Computed values

| compound | method | remark | zero-frequency dielectric constant |
|---|---|---|---|
| a-Se0.39Te0.37As0.24 | r2SCAN+rVV10 | a learned potential made the glass | 23.3 |
| a-Si0.77K0.23Ox | r2SCAN meta-GGA | a learned potential made the glass | 5.266 |
| a-Sb0.4Se0.37Te0.23 | r2SCAN meta-GGA | a learned potential made the glass | 33.103 |
| amorphous Ge37Ti28Al24Si11 oxide | r2SCAN meta-GGA | a learned potential made the glass | 9.850 |
| a-Se0.57As0.34In0.09 | r2SCAN meta-GGA | a learned potential made the glass | 13.998 |
| amorphous Hf42Zr30Ti28 oxide | r2SCAN meta-GGA | a learned potential made the glass | 24.927 |
| a-Hf0.49Y0.33Si0.18Ox | r2SCAN meta-GGA | a learned potential made the glass | 15.701 |
| amorphous Hf65Zr19Y11Ti5 oxide | r2SCAN meta-GGA | a learned potential made the glass | 20.839 |
| amorphous As15Sb6S62Se17 | r2SCAN meta-GGA | a learned potential made the glass | 9.825 |
| amorphous Al62Ca38 oxide | r2SCAN meta-GGA | a learned potential made the glass | 9.668 |
| a-Ta0.83Hf0.11Ti0.06Ox | r2SCAN meta-GGA | a learned potential made the glass | 18.001 |
| amorphous Ge22Te58Se20 | r2SCAN meta-GGA | a learned potential made the glass | 18.447 |
| a-Hf0.68Ta0.32Ox | r2SCAN meta-GGA | a learned potential made the glass | 18.857 |
| amorphous Zn41Sn25W20Ga14 oxide | r2SCAN meta-GGA | a learned potential made the glass | 11.773 |
| amorphous indium zinc gallium oxide (Zn/(In+Zn+Ga) = 0.37, Ga/(In+Zn+Ga) = 0.05) | r2SCAN meta-GGA | a learned potential made the glass | 15.055 |
| amorphous silicon aluminum calcium oxynitride (Si0.88Al0.07Ca0.05O0.748N0.778) | r2SCAN meta-GGA | a learned potential made the glass | 7.231 |
| amorphous Ta10Te90 oxide | r2SCAN meta-GGA | a learned potential made the glass | 25.989 |
| a-Si0.84P0.16Ox | r2SCAN meta-GGA | a learned potential made the glass | 3.938 |
| amorphous aluminum silicon boron oxynitride (Al0.67Si0.26B0.07O0.684N0.631) | r2SCAN meta-GGA | a learned potential made the glass | 8.798 |
| a-Sb0.46Te0.39Se0.15 | r2SCAN meta-GGA | a learned potential made the glass | 39.259 |
| amorphous silicon germanium oxide (Ge/(Si+Ge) = 0.15) | r2SCAN meta-GGA | a learned potential made the glass | 4.158 |
| a-HfZrTiOx (Hf:Zr:Ti = 53:32:15) | r2SCAN meta-GGA | a learned potential made the glass | 23.459 |
| a-Te0.65Si0.28Se0.07 | r2SCAN meta-GGA | a learned potential made the glass | 11.268 |
| a-Al0.67Hf0.33Ox | r2SCAN meta-GGA | a learned potential made the glass | 11.915 |